Simulation summary

According to r²SCAN, Mg2SiO4 in Cmc2_1, No. 36 has a lowest optical phonon at the zone centre (negative if imaginary) of 104.4 cm⁻¹, a mean electronic relative permittivity of 3.085 and a long-wavelength refractive index (mean over directions) of 1.756. In experiments on Mg2SiO4 (forsterite), the refractive index is 1.65 (at 589 nm, mean of principal indices).

According to r²SCAN, Sn7SSe5Te in R3m, No. 160 has a lowest optical phonon at the zone centre (negative if imaginary) of 23.86 cm⁻¹.

According to AM05+U, Zn2SiO4 in I-42m, No. 121 has a lowest optical phonon at the zone centre (negative if imaginary) of 154.2 cm⁻¹, a mean electronic relative permittivity of 3.052, a long-wavelength refractive index (mean over directions) of 1.747 and a birefringence (extraordinary less ordinary index) of 0.009. As measured, Zn2SiO4 (phase not stated) has a size of the birefringence of 0.009 (at 589 nm, biaxial form). As measured, Zn2SiO4 (willemite, R-3) has a refractive index of 1.691 (at 589 nm).

According to EAM (force field), PtPd6Ag in Fm-3m has a lowest optical phonon at the zone centre (negative if imaginary) of 79.70 cm⁻¹.

According to GGA-PBEsol, Ta3As in Pm-3n, No. 223 (remark: doubtful) has a lowest optical phonon at the zone centre (negative if imaginary) of 92.91 cm⁻¹.

According to LDA, In2AlAs2Sb in P3m1, No. 156 has a lowest optical phonon at the zone centre (negative if imaginary) of 35.32 cm⁻¹.

At the r²SCAN level, scheelite ScVO4 (+0.75% biaxial strain in the (001) plane) shows a lowest optical phonon at the zone centre (negative if imaginary) of 186.1 cm⁻¹, a mean electronic relative permittivity of 5.532, a long-wavelength refractive index (mean over directions) of 2.352 and a birefringence (extraordinary less ordinary index) of -0.163.

At the SevenNet-0 (machine-learned potential) level, Ca2Au in I4/mmm, No. 139 shows a lowest optical phonon at the zone centre (negative if imaginary) of 92.76 cm⁻¹.

According to r²SCAN, La2InSn3Al4 in Amm2, No. 38 (remark: doubtful: it relaxed to a cell whose proportions differ from the given one's by over 8%) has a lowest optical phonon at the zone centre (negative if imaginary) of -53.83 cm⁻¹.

At the r2SCAN+rVV10 level, GeAs2STe3 in R3m, No. 160 shows a lowest optical phonon at the zone centre (negative if imaginary) of 17.85 cm⁻¹.

At the MEAM (force field) level, Fe3Al in Fm-3m, No. 225 (-1% biaxial strain in the (001) plane) shows a lowest optical phonon at the zone centre (negative if imaginary) of 227.6 cm⁻¹.

At the PET-OMat-S (machine-learned potential) level, Au2C in P6_3/mmc, No. 194 (on the lattice of Au2B) shows a lowest optical phonon at the zone centre (negative if imaginary) of -36.72 cm⁻¹.

At the GGA-PBEsol level, Cd3SnS4 in I-42m, No. 121 shows a lowest optical phonon at the zone centre (negative if imaginary) of 41.15 cm⁻¹, a mean electronic relative permittivity of 7.082 and a long-wavelength refractive index (mean over directions) of 2.661.

At the GGA-PBEsol level, BaSF in C2/m shows a lowest optical phonon at the zone centre (negative if imaginary) of 70.39 cm⁻¹.

According to GGA-PBEsol, MgAgCl3 in R-3, No. 148 (+4.5% biaxial strain in the (0001) plane) has a lowest optical phonon at the zone centre (negative if imaginary) of 25.47 cm⁻¹, a mean electronic relative permittivity of 3.510, a long-wavelength refractive index (mean over directions) of 1.873 and a birefringence (extraordinary less ordinary index) of -0.101.

According to PET-OMat-S+D3(BJ) (machine-learned potential), Ca6GeO8 in Fm-3m, No. 225 has a lowest optical phonon at the zone centre (negative if imaginary) of 131.9 cm⁻¹, a mean lattice thermal conductivity at 300 K of 9.045 W/(m K) and a mean lattice thermal conductivity at 300 K with a single isotope of each element of 9.137 W/(m K).

At the SevenNet-0 (machine-learned potential) level, Ti2CAs in P6_3/mmc, No. 194 shows a lowest optical phonon at the zone centre (negative if imaginary) of 101.1 cm⁻¹.

According to GGA-PBEsol, ordered Mg0.5Zn0.5BeS2 in P-42m, No. 111 (+2% biaxial strain in the (001) plane) has a lowest optical phonon at the zone centre (negative if imaginary) of 110.6 cm⁻¹.

At the r²SCAN level, ZnAs2 in Pna21 shows a lowest optical phonon at the zone centre (negative if imaginary) of 57.61 cm⁻¹.

According to SevenNet-l3i5 (machine-learned potential), ordered In0.25Ga0.75P0.5Sb0.5 in Pm, No. 6 (-4.5% uniaxial strain along [100]) has a lowest optical phonon at the zone centre (negative if imaginary) of 36.58 cm⁻¹.

At the r²SCAN level, FeB-type TiSi (+3.38% shear strain between [100] and [010]) shows a lowest optical phonon at the zone centre (negative if imaginary) of 173.4 cm⁻¹.

At the SevenNet-l3i5+D3(BJ) (machine-learned potential) level, ordered Cs0.5Rb1.5Te in P-4m2, No. 115 shows a lowest optical phonon at the zone centre (negative if imaginary) of 40.14 cm⁻¹.

At the MACE-MPA-0 (machine-learned potential) level, La3YAs4 in Cmmm shows a lowest optical phonon at the zone centre (negative if imaginary) of 74.67 cm⁻¹.

At the r²SCAN level, Ta2NbAsSb2 in Amm2, No. 38 shows a lowest optical phonon at the zone centre (negative if imaginary) of 96.40 cm⁻¹.